- aminated monoclinic HfO₂(001) slab with 3.8 NH₂ and 3.8 OH per nm², both in bridge sites, surface Hf atom (bonded to 5 O and N, and to O of the adsorbate; 1.2 Å below the adsorbate-free surface's top heavy atom) beside reacted CoCp(CO)2 (turned into C7H7CoNO2 (with NH2 from the slab, on Hf)), θ = 0.95 nm⁻²: HSE06 ΔSCF on r2SCAN+rVV10 geometries (remark: its lab check passed, but had no case like this; the surface is metastable, as it has a lower form; its calibration, in a metal, may not carry over; other products may be lower; less sure, as electrons probably drifted into a level that the hole pulls down; less sure for a transition metal in a compound) binding energy Eb of the hafnium 4f7/2 level with respect to the vacuum level of the surface without adsorbates (calibrated to one measured line) 20.66 eV